| Crystal | Symmetry | observed | Method | Result |
|---|---|---|---|---|
| TiVO4(111) slab | No. 20 | - | r2SCAN+U+rVV10 | surface energy 0.94 J/m² |
| Li2WO3(TeO3) | No. 14 | density = 5.729 g/cm³ (calculated from unit cell) | r2SCAN+rVV10 | density 5.86 g/cm³; energy above competing phases -1 meV/atom; cohesive energy 5.17 eV/atom |
| Pt3Se4(0001) slab | No. 166 | - | the study of adsorption in HSE06 (starting from r2SCAN+rVV10's structures) | adsorption energy of OH by HSE06 1.19 eV; adsorption energy of O by HSE06 2.42 eV; adsorption energy of O less that of OH by HSE06 1.23 eV |
| AgPd3S4 | P42/m | - | r²SCAN | magnetic moment 0.00 μB per atom |